DFT results

elpasolite K2NaInF6 / HSE06, of the electrons alone, at long wavelengths / birefringence Δn: 0.000 / refractive index n: 1.390
La3ScO6 (space group P21/c) / HSE06, of the electrons alone, at long wavelengths / birefringence Δn: 0.064 / refractive index n: 2.044